Simulation summary

gas-phase oxidative addition TaHCp2 + H2O → TaH2Cp2(OH)
functional: ωB97X-D3(BJ)
remark: the path may end in a higher isomer of the product
net atomic charge of Ta in the product from Hirshfeld population analysis: 0.41 e